DFT results

rev-vdW-DF2 predicts that CF3 on θ = 0.25 ML O (fcc hollows, 2×2) on Ir(111) (coverage 0.98 per nm², intact) (remark: a bond of the surface opens) has a shortest C_ads–O_surf bond distance of 1.29 Å.
HSE06 on r2SCAN+rVV10 geometries predicts that rock salt-type Al0.75Sc0.25N:B (4.17% of cations) (stress-free, one quasi-random Al34Sc12B2N48 cell) (remark: not checked against measurements) has a VBM position with the wurtzite VBM as zero, anion-aligned of 0.93 eV and a ΔEc relative to wurtzite (anion-aligned) of -0.61 eV.